Formula, Symmetry, System, Method, Remark, Result
Zr₂Hf₄CN₅, C2/m, -, r2SCAN, -, "near-Fermi-level density of states (DOS, window half-width ≈ 0.4 eV) 0.278 states/eV per atom"
AlBa₂, I4/mmm, -, r²SCAN+SOC, -, "near-Fermi-level density of states (DOS, window half-width ≈ 0.4 eV) 0.840 states/eV per atom"
CoCuSn4, P4/mmm, -, r²SCAN+rVV10, -, "near-Fermi-level density of states (DOS, window half-width ≈ 0.4 eV) 0.410 states/eV per atom"
NiRb₃O₂, P4₂/mnm, "Rh atom occupying a Ni lattice site (RhNi), 1-in-4 replacement", PBEsol, doubtful: two programs disagree under PBEsol, "near-Fermi-level density of states (DOS, window half-width ≈ 0.4 eV) 0.440 states/eV per atom; spin polarization around the Fermi energy -98.28 %; cell spin magnetic moment 5 Bohr magnetons; largest local spin magnetic moment μ_spin 1.063 Bohr magnetons"
IrTiGe, Pnma, "neutral Ge monovacancy (VGe), 24 atoms per supercell", PBEsol, -, "near-Fermi-level density of states (DOS, window half-width ≈ 0.4 eV) 0.635 states/eV per atom"
Al₁₃Co₄, Pnnm, -, PBEsol, -, "near-Fermi-level density of states (DOS, window half-width ≈ 0.4 eV) 0.316 states/eV per atom; Hill shear modulus 70.04 GPa; Hill Young's modulus EH 177.6 GPa; polycrystalline Poisson's ratio ν (Hill average) 0.268"
InCo₈Zr₃, P3m1, "Hf atom occupying a Zr lattice site (HfZr) (next to 12 Co and 4 Zr), x_Hf = 16.7%", PBEsol, -, "near-Fermi-level density of states (DOS, window half-width ≈ 0.4 eV) 1.256 states/eV per atom; spin polarization around the Fermi energy -24.39 %; cell spin magnetic moment 9.162 Bohr magnetons; largest local spin magnetic moment μ_spin 0.803 Bohr magnetons"
Al₇Zn₄Y₃, C2/m, -, r²SCAN+SOC, -, "near-Fermi-level density of states (DOS, window half-width ≈ 0.4 eV) 0.342 states/eV per atom"
Ga₂PdPt₃Y₂, P3m1, "neutral Pt monovacancy (VPt) (next to 3 Ga, 4 Pt and 4 Y), 32 atoms per supercell", OFR2, -, "near-Fermi-level density of states (DOS, window half-width ≈ 0.4 eV) 0.506 states/eV per atom"
AlB₃N₃As, Pm, "O atom occupying a N lattice site (ON) (site 3 of 3), 1-in-12 replacement", LDA, -, "near-Fermi-level density of states (DOS, window half-width ≈ 0.4 eV) 0.200 states/eV per atom"
CrPt2Ni, I-4m2, "Ag substituting for Ni, 1 in 8", r2SCAN, -, "near-Fermi-level density of states (DOS, window half-width ≈ 0.4 eV) 1.001 states/eV per atom; spin polarization around the Fermi energy -16.38 %; cell spin magnetic moment 4.977 Bohr magnetons; largest local spin magnetic moment μ_spin 3.178 Bohr magnetons"
Co₅Fe₂Ge, Pbam, "Sb atom occupying a Ge lattice site (SbGe), 1-in-4 replacement", LDA, -, "near-Fermi-level density of states (DOS, window half-width ≈ 0.4 eV) 1.037 states/eV per atom; spin polarization around the Fermi energy -36.28 %; cell spin magnetic moment 45.96 Bohr magnetons; largest local spin magnetic moment μ_spin 2.622 Bohr magnetons"
Mn10FeCoNi8, I4/m, -, PBEsol, -, "near-Fermi-level density of states (DOS, window half-width ≈ 0.4 eV) 0.850 states/eV per atom; spin polarization around the Fermi energy -7.15 %; largest local spin magnetic moment μ_spin 3.443 Bohr magnetons; enthalpy of mixing ΔH_mix from the P4/m end members Mn₅FeNi₄ and Mn₅CoNi₄ 1.213 meV/atom"
L12 Rh₃Ta, -, "Fe atom occupying a Rh lattice site (FeRh), 1-in-24 replacement", r2SCAN, -, "near-Fermi-level density of states (DOS, window half-width ≈ 0.4 eV) 0.549 states/eV per atom; spin polarization around the Fermi energy 4.81 %; cell spin magnetic moment 2.302 Bohr magnetons; largest local spin magnetic moment μ_spin 2.701 Bohr magnetons"
InMgLi₂, Fm3̄m, "Na atom occupying a Li lattice site (NaLi), 1-in-16 replacement", LDA, -, "near-Fermi-level density of states (DOS, window half-width ≈ 0.4 eV) 0.293 states/eV per atom"
In₂Pd₂Sc, P3̄m1, -, mBEEF, -, "near-Fermi-level density of states (DOS, window half-width ≈ 0.4 eV) 0.342 states/eV per atom"